Computed values

Q: What does HSE give for a neutral S-site vacancy in ordered Mg0.5Zn0.5S (I-42d) (32-site supercell)?
A: The calculated largest gap near EF is 2.825 eV and the calculated E_LUMO − E_HOMO is 2.825 eV.